HSE06 hybrid DFT gives the (11-20) surface of RbLiSnCl6 (P312) (13.0 Å film) an ionization potential (IP) of 7.43 eV.
HSE06 hybrid DFT predicts that the (100) surface of CsGaP (Immm) (7.7 Å film) has an ionization potential (IP) of 3.88 eV.